First-principles data

Al5 Cd2 Li1 Te10 in I-4, No. 82 / derived from HSE06, and from the study of doping limits (r2SCAN+rVV10, against HSE06's band edges) / doping-limit window width 0.62 eV